Computed values

| Formula | Symmetry | Functional | Volume [Å³/atom] |
|---|---|---|---|
| Li<sub>3</sub>Cd | Fm-3m | PBE+D3 | 17.4 |